Calculated properties

At the GGA-PBEsol level, a (110) slab of Sr$_{2}$Au$_{2}$Bi (thickness ≈ 14 Å, indices referred to the ordered cell, Ba substituted for the outermost Sr) (remark: doubtful) shows an electron work function of 2.09 eV.